Simulation summary

Task: estimate the DFT-r2SCAN result for Zn4IrC3 (#2).
Answer: calculated density 8.12 g/cm^3, energy relative to the most stable decomposition products 64 meV atom⁻¹ and electronic density of states at the Fermi level N(EF) 0.20 per eV per atom

Q: What does DFT-r2SCAN give for CaPrCdSbO6 (Pc)?
A: The ΔEf is -2.47 eV atom⁻¹.

Task: estimate the r2SCAN+U result for Ti2Ca3O6 (#12).
Answer: maximum local moment m_max 0.68 μB, Js 0.00 T and energy by which FM order is favored over the best competing order -15 meV per magnetic atom

Task: estimate the DFT-r2SCAN result for Zn2FeEr (#160).
Answer: atomic volume 16.6 Å³ per atom

Q: What does DFT-r2SCAN give for Ir5NiCo4 (#10)?
A: The maximum local moment m_max is 2.06 μB, the Js is 0.91 T, the modulus of the electron spin polarization P(EF) is 16 % and the energy by which FM order is favored over the best competing order is 6.4 meV per magnetic atom.

Q: What does DFT-r2SCAN give for ordered Mg0.75Zn0.25S(110) (#215)?
A: The surface energy σ is 0.64 J/m^2.

Task: estimate the DFT-r2SCAN result for the (10-17) surface of Zr2Nb4Mn7 (R-3m).
Answer: surface energy σ 2.26 J/m^2

Q: What does r2SCAN+rVV10 give for MnTiSc3P5 (#166)?
A: The ΔEf is -1.38 eV atom⁻¹.

Task: estimate the G0W0 with spin-orbit coupling result for W4Na2O13 (#2).
Answer: calculated bandgap energy 4.98 eV

Q: What does r2SCAN+rVV10 give for FeNiCuKrS4 (#12)?
A: The calculated density is 4.09 g/cm^3, the energy relative to the most stable decomposition products is 91 meV atom⁻¹, the atomization energy per atom is 3.65 eV atom⁻¹ and the electronic density of states at the Fermi level N(EF) is 0.35 per eV per atom.

Q: What does DFT-r2SCAN give for GeMoO4 (#166)?
A: The atomic volume is 13.0 Å³ per atom.

Task: estimate the DFT-r2SCAN result for FeMn5 (#12).
Answer: K0 89 GPa